Computed values

Crystal, Space group, System, Functional, Remark, Result
AgInS2, Pmn21, "(100) surface, 8.2 Å film", PBEsol+D3(BJ), -, electron affinity 4.63 eV
tetragonal ScPdAuAg, I-4m2, "neutral Sc-on-Au antisite defect (Sc(Au)), 32-atom cell", r2SCAN+SOC, -, "near-Fermi-level density of states (DOS, window half-width ≈ 0.4 eV) 0.438 states/eV per atom"
triclinic Mg2Nb2O7, P-1, "neutral O-site vacancy (V(O)) (site 5 of 7), 44-atom cell", r²SCAN, -, calculated largest energy gap near the Fermi level 2.555 eV; calculated electronic gap between occupied and empty levels 1.259 eV
cubic ZrCd3(111) surface, Pm-3m, 15.0 Å film, optB86b-vdW, -, calculated energy gap 0.00 eV
CdGeN2, I-42d, "(110) surface, 3.5 Å film", HSE06, -, mean nearest-neighbour distance 1.839 Å; film thickness measured between the outermost atomic centers 2.298 Å; shortest interatomic contact 1.733 Å
tetragonal IrCo4, I4/mmm, -, PBEsol+DMFT, -, highest long-lived on-site d-electron moment in the paramagnetic (PM) phase 0.846 μB; max. d-shell μ_inst 1.632 μB
tetragonal CaAg2GaS4(100) surface, I-42m, 10.2 Å film, PBEsol, -, "near-Fermi-level density of states (DOS, window half-width ≈ 0.2 eV) 0.430 states/eV per atom"
monoclinic Sr2Ni2As2N, C2/m, -, r²SCAN, -, volume per atom 18.9 Å³ per atom
cubic Fe3Si, Fm-3m, "Fe-site Mo (Mo(Fe)) (next to 8 Fe), 1 in 24", PET-OMat-S (machine-learned potential), -, energy of substitution 0.34 eV
Yb2OS2, P21/c, "(010) surface, 10.0 Å film", HSE06, 4f levels left out, ionization potential (IP) 6.46 eV
cubic Sr2AuSb(110) surface, Fm-3m, 13.7 Å film, HSE06, -, mean nearest-neighbour distance 3.334 Å; film thickness measured between the outermost atomic centers 11.22 Å; shortest interatomic contact 3.267 Å
Ta3Ni, Pm-3n, "neutral Ta vacancy, 32-atom cell", HSE12, -, "near-Fermi-level density of states (DOS, window half-width ≈ 0.4 eV) 0.501 states/eV per atom"
Mg4Ga2N, I41/amd, -, HSE06, -, "near-Fermi-level density of states (DOS, window half-width ≈ 0.4 eV) 0.123 states/eV per atom"
MgCdSSe, Pmc21, "Bi substituting for S, 1 in 8", HSE06, doubtful, calculated largest energy gap near the Fermi level 0.978 eV
Ca2LaFeO6, R-3, "neutral Ca-on-La antisite, 40-atom cell", optPBE-vdW, not the ground state, calculated largest energy gap near the Fermi level 0.569 eV; calculated electronic gap between occupied and empty levels 0.000 eV
IrRh, Pmmn, "(001) surface, 10.8 Å film", LDA, -, surface energy 3.22 J m-2
tetragonal NbV5Mo2, I4/mmm, "neutral vanadium-site vacancy (v(V)) (next to 8 V), 32-atom cell, from the pure elements", r²SCAN, -, formation enthalpy 3.06 eV
orthorhombic PbCd3SSe3, Pmm2, "Pb-site Cu (Cu(Pb)), 1 in 4", HSE06, doubtful: it includes the strain energy of another functional's geometry, energy of substitution 0.54 eV
monoclinic Sb4TeSe5, Cm, -, LDA, doubtful: the gap is so narrow that the bands may be inverted, electron band mass 0.40 m₀
monoclinic Ag5Cu2(100) surface, C2/m, 14.2 Å film, HSE06, doubtful: it includes the strain energy of another functional's geometry, surface energy 1.07 J m-2
tetragonal V8Mo(100) surface, I4/mmm, 13.4 Å film, MACE-MPA-0 (machine-learned potential), -, surface energy 2.84 J m-2
cubic RuCoGa2(110) surface, Fm-3m, 4.1 Å film, HSE12s, -, calculated energy gap 0.00 eV
rhombohedral InGa3P3As, R3m, "As-site Sb (Sb(As)), 1 in 4", r²SCAN, -, energy of substitution 1.16 eV
tetragonal PdCrO4, I41md, -, PET-OMat-S (machine-learned potential), -, volume per atom 10.4 Å³ per atom